Simulation summary

BaErAgS3 (space group C2/m) by r²SCAN -> stiffness coefficient c46 -2.1 GPa
C16H14CdN2O6 (space group C2/c, No. 15) by r2SCAN+rVV10 -> stiffness coefficient c44 23.8 GPa, stiffness coefficient c55 3.8 GPa, stiffness coefficient c66 4.7 GPa, stiffness coefficient c15 -1.7 GPa, stiffness coefficient c25 2.2 GPa, stiffness coefficient c35 -0.5 GPa
Ca2Pd3Ge (space group R-3m, No. 166) by r²SCAN -> stiffness coefficient c11 162 GPa, stiffness coefficient c12 61.6 GPa, stiffness coefficient c13 67.2 GPa, stiffness coefficient c33 180 GPa, stiffness coefficient c44 21.2 GPa, stiffness coefficient c14 2.4 GPa
Ba3Si2P4 (space group C2/c, No. 15) by r2SCAN+rVV10 -> stiffness coefficient c11 89.8 GPa, stiffness coefficient c12 39.7 GPa, stiffness coefficient c13 20.5 GPa, stiffness coefficient c22 86.3 GPa, stiffness coefficient c23 17.0 GPa, stiffness coefficient c33 97.1 GPa
Sr2Rh3As2 (space group C2/m, No. 12) by r²SCAN -> stiffness coefficient c11 123 GPa, stiffness coefficient c12 46.3 GPa, stiffness coefficient c13 40.5 GPa, stiffness coefficient c22 135 GPa, stiffness coefficient c23 68.3 GPa, stiffness coefficient c33 146 GPa
Sc4NiCu2Al (space group R-3m, No. 166) by r²SCAN -> stiffness coefficient c11 150 GPa, stiffness coefficient c12 81.3 GPa, stiffness coefficient c13 54.2 GPa, stiffness coefficient c33 181 GPa, stiffness coefficient c44 43.2 GPa, stiffness coefficient c14 -10.3 GPa
La2NiCu3Si4 (space group P-4m2, No. 115) by r²SCAN -> stiffness coefficient c11 215 GPa, stiffness coefficient c12 57.7 GPa, stiffness coefficient c13 82.8 GPa, stiffness coefficient c33 184 GPa, stiffness coefficient c44 87.2 GPa, stiffness coefficient c66 66.6 GPa
Fe2Pd2Au (space group C2/m, No. 12) by r²SCAN -> stiffness coefficient c11 229 GPa, stiffness coefficient c12 159 GPa, stiffness coefficient c13 113 GPa, stiffness coefficient c22 241 GPa, stiffness coefficient c23 116 GPa, stiffness coefficient c33 280 GPa
Zr2Co3Ru (space group P63/mmc, No. 194) by r²SCAN -> stiffness coefficient c11 252 GPa, stiffness coefficient c12 181 GPa, stiffness coefficient c13 128 GPa, stiffness coefficient c33 199 GPa, stiffness coefficient c44 41.3 GPa
Sc2OSe2 (space group Ibam, No. 72) by r²SCAN -> stiffness coefficient c44 26.9 GPa, stiffness coefficient c55 51.3 GPa, stiffness coefficient c66 38.5 GPa
Zn2Ta2VO8 (space group C2/c, No. 15) by r2SCAN+U -> stiffness coefficient c46 3.1 GPa
HfNiGa2 (space group Cmcm, No. 63) by r²SCAN -> stiffness coefficient c11 258 GPa, stiffness coefficient c12 72.9 GPa, stiffness coefficient c13 142 GPa, stiffness coefficient c22 277 GPa, stiffness coefficient c23 88.6 GPa, stiffness coefficient c33 222 GPa
C18H20N2NiO4 (space group P-1) by r2SCAN+rVV10 -> stiffness coefficient c24 1.5 GPa, stiffness coefficient c25 0.0 GPa, stiffness coefficient c26 -1.3 GPa, stiffness coefficient c34 -2.4 GPa, stiffness coefficient c35 3.8 GPa, stiffness coefficient c36 2.2 GPa
Bi2ZnZrO6 (space group R3, No. 146) by r²SCAN (remark: elastically unstable) -> stiffness coefficient c15 0.9 GPa
Pd2Au2Zn5 (space group P-1) by r²SCAN -> stiffness coefficient c45 -8.3 GPa, stiffness coefficient c46 6.3 GPa, stiffness coefficient c56 0.0 GPa
Ba3Al2P4 (space group C2/c, No. 15) by r2SCAN+rVV10 -> stiffness coefficient c11 88.6 GPa, stiffness coefficient c12 24.5 GPa, stiffness coefficient c13 35.9 GPa, stiffness coefficient c22 110 GPa, stiffness coefficient c23 28.4 GPa, stiffness coefficient c33 72.9 GPa
MnFe3B4 (space group Pm, No. 6) by r²SCAN -> stiffness coefficient c44 197 GPa, stiffness coefficient c55 157 GPa, stiffness coefficient c66 184 GPa, stiffness coefficient c15 -5.5 GPa, stiffness coefficient c25 -0.1 GPa, stiffness coefficient c35 3.3 GPa
Y5Zr4 (space group I4/mmm, No. 139) by r²SCAN -> stiffness coefficient c11 89.3 GPa, stiffness coefficient c12 23.2 GPa, stiffness coefficient c13 44.7 GPa, stiffness coefficient c33 70.9 GPa, stiffness coefficient c44 40.6 GPa, stiffness coefficient c66 8.2 GPa
Au4Ga (space group Cmmm) by r²SCAN -> stiffness coefficient c11 149 GPa, stiffness coefficient c12 107 GPa, stiffness coefficient c13 137 GPa, stiffness coefficient c22 120 GPa, stiffness coefficient c23 115 GPa, stiffness coefficient c33 150 GPa
La3PdSi3 (space group Imm2) by r²SCAN -> stiffness coefficient c44 24.5 GPa, stiffness coefficient c55 24.0 GPa, stiffness coefficient c66 44.3 GPa
FrAuH3 (space group I4/mmm, No. 139) by r²SCAN -> stiffness coefficient c11 24.7 GPa, stiffness coefficient c12 6.7 GPa, stiffness coefficient c13 9.4 GPa, stiffness coefficient c33 22.4 GPa, stiffness coefficient c44 6.9 GPa, stiffness coefficient c66 6.4 GPa
CuAlGe2S6 (space group C2/c, No. 15) by r²SCAN -> stiffness coefficient c44 21.9 GPa, stiffness coefficient c55 19.2 GPa, stiffness coefficient c66 32.6 GPa, stiffness coefficient c15 10.8 GPa, stiffness coefficient c25 6.5 GPa, stiffness coefficient c35 0.2 GPa
Ta3Br7 (space group Cmce, No. 64) by r2SCAN+rVV10 -> stiffness coefficient c11 70.7 GPa, stiffness coefficient c12 10.3 GPa, stiffness coefficient c13 19.5 GPa, stiffness coefficient c22 24.8 GPa, stiffness coefficient c23 9.2 GPa, stiffness coefficient c33 41.0 GPa
C13H9N5O2 (space group P-1, No. 2) by r2SCAN+rVV10 -> stiffness coefficient c11 22.4 GPa, stiffness coefficient c12 8.3 GPa, stiffness coefficient c13 14.5 GPa, stiffness coefficient c22 19.6 GPa, stiffness coefficient c23 2.6 GPa, stiffness coefficient c33 61.3 GPa